Computed values

crystal; space group; theory; remark; bulk over shear modulus; longitudinal sound speed [km/s]; transverse sound speed [km/s]; mean sound speed [km/s]; Debye temperature [K]; minimum lattice thermal conductivity [W/(m K)]
monoclinic Au6 Pd2 V1; C2/m; r²SCAN; metallic, and in good metals electrons carry most of the heat; 3.97; 3.60; 1.56; 1.76; 206; 0.57
monoclinic Bi1 O12 P4; C2/c; r²SCAN; -; 1.20; 4.71; 2.96; 3.26; 414; 1.1
monoclinic B2 S6 Sr3; C2/c; r²SCAN; -; 1.76; 4.74; 2.69; 2.99; 311; 0.69
monoclinic Ba1 F7 Mg1 V1; P21/c; r2SCAN+U; -; 1.89; 4.92; 2.74; 3.05; 386; 1.0
triclinic C2H6NI2; P-1; r2SCAN+rVV10; -; 2.52; 2.60; 1.33; 1.49; 183; 0.50
triclinic Cu5 O10 P2; P-1; r²SCAN; -; 1.83; 5.33; 2.99; 3.33; 441; 1.2
CuSeS; Pmn21; r²SCAN; metallic, and in good metals electrons carry most of the heat; 2.60; 4.69; 2.36; 2.65; 301; 0.76
tetragonal Ru1 Si2 Ti1 Y1; I-4m2; r²SCAN; metallic, and in good metals electrons carry most of the heat; 2.41; 6.29; 3.25; 3.64; 420; 1.1
CaY2PtO6; P21/c; r²SCAN; -; 2.59; 5.84; 2.95; 3.31; 423; 1.2
monoclinic Mn1 Ni2 O8 Pt1; P2/m; r2SCAN+U; metallic, and in good metals electrons carry most of the heat; 1.64; 6.05; 3.51; 3.90; 546; 1.6
rhombohedral B6 O18 Sn1 Sr7; R-3; r²SCAN; -; 1.72; 5.30; 3.03; 3.37; 427; 1.1
La2Fe2S5; Cmc21; r²SCAN; -; 2.29; 5.02; 2.64; 2.95; 320; 0.76
tetragonal C5 Hf4 Nb1; I4/m; r²SCAN; metallic, and in good metals electrons carry most of the heat; 1.27; 6.73; 4.17; 4.60; 595; 1.6
tetragonal Co2 K4 O5 Rb2; P42/mnm; r2SCAN+U; -; 4.09; 4.04; 1.73; 1.96; 214; 0.56
tetragonal Pd1 Ti1 Zr6; I4/mmm; r²SCAN; metallic, and in good metals electrons carry most of the heat; 2.60; 4.71; 2.38; 2.66; 286; 0.68
Ca2InSbN; P4/mmm; r²SCAN; metallic, and in good metals electrons carry most of the heat; 1.46; 4.90; 2.94; 3.25; 344; 0.76
hexagonal Ag1 Gd1 Ge1; P-62m; r²SCAN; metallic, and in good metals electrons carry most of the heat; 1.67; 4.22; 2.44; 2.70; 291; 0.66
VFe3Ga; Cmcm; r²SCAN; metallic, and in good metals electrons carry most of the heat; 2.50; 5.42; 2.77; 3.10; 399; 1.1
BaCu(SeO3)2; Pmn21; r²SCAN; -; 1.98; 3.95; 2.17; 2.42; 287; 0.73
trigonal Nb2 Ni1 O9 Sr3; P-3m1; r2SCAN+U; -; 1.85; 6.96; 3.90; 4.34; 553; 1.5
monoclinic Ag2 La8 Ni1; C2/m; r²SCAN; metallic, and in good metals electrons carry most of the heat; 2.87; 2.79; 1.36; 1.53; 146; 0.31
cubic Mg3 Rh2 Si1; Fd-3m; r²SCAN; metallic, and in good metals electrons carry most of the heat; 1.95; 6.01; 3.32; 3.70; 436; 1.1
orthorhombic Cr1 Mg14 O16 Zn1; Pmmm; r2SCAN+U; -; 1.39; 9.14; 5.53; 6.12; 862; 2.5
Ba2MnZrTe5; Cmc21; r2SCAN+rVV10; -; 1.95; 3.12; 1.73; 1.92; 176; 0.35